{"formula": "Ba5Sr4Mg", "sg": "P4/mmm", "xc": "HSE06", "remark": "doubtful: it includes the strain energy of another functional's geometry", "E_form [eV/atom]": 0.0}
{"formula": "Ti5V3N2", "sg": "I4/mmm", "xc": "r²SCAN", "E_form [eV/atom]": -0.7}
{"formula": "Sr2ZnGe2OS6", "sg": "P-421m", "xc": "r²SCAN", "E_form [eV/atom]": -1.5}
{"formula": "KNaPdSe₂", "sg": "Cmc2₁, #36", "xc": "r²SCAN", "remark": "doubtful: it includes the strain energy of another functional's geometry", "E_form [eV/atom]": -1.0}